DFT results

According to r2SCAN, an Si vacancy containing added H near the interface of Si3N4 with the (001) face of Si (3.8 Å from interface 1 on the Si side) (remark: one site in one model; the defect moves or rebonds away from this site; includes a wider rearrangement of the stack; a broken-symmetry spin state; not checked against measurements) has a binding energy Eb vs. H_i located 8.5 Å into the Si (EF at the Si CBM, positive = bound) of 1.47 eV.